DFT results

## Ti9O2N4 (space group P-3c1), (10-12) surface
r2SCAN meta-GGA results
surface energy: 2.17 J m⁻²